First-principles data

| Compound | System | Functional | Remark | Carbon–fluorine bond length [Å] | Bond length d(C-C) [Å] | C–Si bond length to the surface [Å] | Vertical distance above the highest heavy atom of the adsorbate-free surface [Å] |
|---|---|---|---|---|---|---|---|
| CoSi2(111) without adsorbates, its outer trilayer consisting of one Co plane between two Si planes | C atom (bonded to 2 F and C, and to Si of the surface; one of 2 alike) of intact adsorbed hexafluorobutadiene, coverage 0.91 per nm² | r2SCAN+rVV10 | at best metastable, as a reacted form is lower | 1.37 | 1.50 | 1.99 | 1.9 |